Computed values

Crystal & Space group & Case & Method & Result \\
\hline
triclinic CoFe$_{2}$P$_{6}$(001) surface & P-1, No. 2 & spin-unpolarized & DFT-r2SCAN & workfunction 5.3 eV \\
orthorhombic La$_{6}$Sr$_{21}$O$_{26}$ & Imm2, No. 44 & - & DFT-r2SCAN & bulk modulus K 92 GPa \\
monoclinic Zn$_{2}$LaNaO$_{4}$ & P2$_{1}$/c, No. 14 & - & r2SCAN, harmonic & lowest zone-center optical phonon frequency from r2SCAN (imaginary modes shown as negative) -9 cm⁻¹; highest Γ-point phonon frequency without LO-TO splitting (r2SCAN) 586 cm⁻¹; r2SCAN frequency of the softest cell-doubling mode (imaginary shown as negative) 22 cm⁻¹; maximum phonon energy ħω_max (r²SCAN) 592 cm⁻¹ \\
cubic SnPd$_{2}$Dy & Fm-3m, No. 225 & - & r2SCAN with the coupling to phonons & electronic heat capacity coefficient γ$_{el}$ (r2SCAN functional) 10.96 mJ/(mol K²) \\